Calculated properties

Formula	Symmetry	Case	Theory	Remark	Result
cubic lithium fluoride	Fm-3m	cleavage on the (111) plane, fracture surfaces ending in Li and F layers respectively, originally 1.15 Å apart	r2SCAN meta-GGA	-	largest atomic magnetic moment (at a rigid opening of 2.6 Å) 0.26 μB; largest atomic magnetic moment (at a rigid opening of 3.6 Å) 0.34 μB
hexagonal titanium	P63/mmc	cleavage on the (11-20) plane, fracture between adjacent planes of atoms initially 1.47 Å apart	r2SCAN meta-GGA	in r2SCAN the structure is unstable, or nearly so, even before it's strained; r2SCAN probably overstates the clean faces' magnetism	largest atomic magnetic moment (rigidly separated, far apart) 0.88 μB
cubic titanium nitride	Fm-3m	cleavage through a sheet of Ru on Ti sites in the (100) plane, Ru sheet, 2.79 per nm² or 1 per 4 primitive cells of the plane, charge-balanced cell, separation between atomic planes 2.12 Å apart, outermost atoms Ti and N on either side	r2SCAN meta-GGA	-	largest atomic magnetic moment (at a rigid opening of 0.9 Å) 0.50 μB; largest atomic magnetic moment (at a rigid opening of 1.4 Å) 0.50 μB; largest atomic magnetic moment (at a rigid opening of 2.2 Å) 0.52 μB; largest atomic magnetic moment (rigidly separated, far apart) 0.64 μB
Co	Fm-3m	free-standing 0.99 nm diameter [110] nanowire, 18 atoms per repeat	RPBE on rescaled PBEsol geometries	a lower magnetic state may have been missed	largest atomic magnetic moment 1.86 μB; lowest atomic magnetic moment (negative if opposed to the largest) 1.72 μB; net sum of the atomic magnetic moments (per 18-atom cell) 32.06 μB
HfN	Fm-3m	free-standing 0.39 nm thick (111) film, 3 atomic layers, both faces Hf-terminated	RPBE on rescaled r2SCAN geometries	-	largest atomic magnetic moment 0.24 μB; lowest atomic magnetic moment (negative if opposed to the largest) 0.00 μB; net sum of the atomic magnetic moments (per 3-atom cell) 0.48 μB
OsSi	Pm-3m	free-standing 0.47 nm diameter [100] nanowire, 4 atoms per repeat, as Os2Si2	r2SCAN meta-GGA	magnetic here, unlike the bulk, perhaps spuriously; another spin state competes	largest atomic magnetic moment 0.09 μB; lowest atomic magnetic moment (negative if opposed to the largest) 0.08 μB; net sum of the atomic magnetic moments (per 4-atom cell) 0.34 μB
tetragonal Al3Os2	I4/mmm	free-standing 0.22 nm thick (110) film, 1-atomic-layer slab	PBEsol on rescaled r2SCAN geometries	-	largest atomic magnetic moment 0.90 μB; lowest atomic magnetic moment (negative if opposed to the largest) 0.00 μB; net sum of the atomic magnetic moments (per 5-atom cell) 1.80 μB
tetragonal HfAl3	I4/mmm	free-standing 0.77 nm diameter [001] nanowire, D0₂₂ structure, 24 atoms per repeat, Al18Hf6	PBEsol on rescaled r2SCAN geometries	partly reconstructed from the ideal cut; functionals differ widely on its moments; its moments gain little, and may vanish with more k-points	largest atomic magnetic moment 0.00 μB
cubic tantalum	Im-3m	free-standing 2.96 nm thick (111) film, thickness of 31 atomic planes	r2SCAN meta-GGA	magnetic here, unlike the bulk, perhaps spuriously; functionals differ widely on its moments	largest atomic magnetic moment 0.65 μB; lowest atomic magnetic moment (negative if opposed to the largest) -0.65 μB; net sum of the atomic magnetic moments (per 31-atom cell) 0.00 μB
hexagonal tantalum nitride	P-6m2	cleavage through a sheet of Si on N sites in the (10-10) plane, WC-type lattice, Si density 2.95 nm⁻² or 1 in 4 primitive plane cells, charge-neutral cell, cut between atomic layers 1.70 Å apart, exposing N on one side and Ta on the other	r2SCAN meta-GGA	r2SCAN probably overstates the clean faces' magnetism; the guest affects this cut only indirectly	largest atomic magnetic moment (at a rigid opening of 2.2 Å) 0.13 μB; largest atomic magnetic moment (rigidly separated, far apart) 0.10 μB
orthorhombic iridium monosilicide	Pnma	free-standing 1.05 nm diameter [010] nanowire, 20 atoms per unit cell, composition Ir10Si10	RPBE on rescaled r2SCAN geometries	functionals differ widely on its moments; its moments gain little, and may vanish with more k-points	largest atomic magnetic moment 0.00 μB
trigonal ditantalum nitride	P-3m1	free-standing 1.78 nm thick (10-10) film, 20 atomic planes thick, tantalum outermost on each side, initially 0.89 Å from the tantalum plane beneath	r2SCAN meta-GGA	magnetic here, unlike the bulk, perhaps spuriously; functionals differ widely on its moments	largest atomic magnetic moment 0.22 μB; lowest atomic magnetic moment (negative if opposed to the largest) -0.22 μB; net sum of the atomic magnetic moments (per 20-atom cell) 0.00 μB